First-principles data

According to ωB97M-V//ωB97X-D3(BJ), gaseous Ir(CO)(thf) (name: carbonyl(tetrahydrofuran)iridium) (remark: not checked against measurements) has an electron affinity (adiabatic) of 0.30 eV. At the ωB97M-V//ωB97X-D3(BJ) level, gaseous Co(cod) (name: (1,5-cyclooctadiene)cobalt) (remark: not checked against measurements; the ion is at best metastable; spin-contaminated; a ground state's spin is unsure) shows an electron affinity (adiabatic) of -0.01 eV. According to B2GP-PLYP-D3(BJ)//ωB97X-D3(BJ), gaseous CoH(iPr-amd) (name: (N,N'-diisopropylacetamidinato)hydridocobalt) (remark: not checked against measurements; spin-contaminated) has an electron affinity (adiabatic) of 0.73 eV and an anion vertical detachment energy of 1.06 eV. At the ωB97M-V//ωB97X-D3(BJ) level, gaseous Ru(iPr-amd)(CO)2 (name: dicarbonyl(N,N'-diisopropylacetamidinato)ruthenium) (remark: not checked against measurements) shows an electron affinity (adiabatic) of 1.60 eV. At the ωB97M-V//ωB97X-D3(BJ) level, gaseous SbCl2(thf) (name: dichloro(tetrahydrofuran)antimony) (remark: not checked against measurements) shows an adiabatic EA with the anion optimized to a complex of weakly interacting fragments of 1.89 eV. According to ωB97M-V//ωB97X-D3(BJ), gaseous MnCp(CO)2 (name: dicarbonyl(cyclopentadienyl)manganese) (remark: not checked against measurements; a ground state's spin is unsure) has an electron affinity (adiabatic) of 1.20 eV. According to B2GP-PLYP-D3(BJ)//ωB97X-D3(BJ), gaseous TiCl4(AsH3) (name: (arsine)tetrachlorotitanium) (remark: not checked against measurements) has an adiabatic EA with the anion optimized to a complex of weakly interacting fragments of 2.62 eV and a vertical photodetachment energy of the anion (loosely associated fragments) of 3.10 eV. According to B2GP-PLYP-D3(BJ)//ωB97X-D3(BJ), gaseous SiCpH2 (name: (cyclopentadienyl)dihydridosilicon) (remark: not checked against measurements) has an electron affinity (adiabatic) of 1.53 eV and an anion vertical detachment energy of 2.25 eV.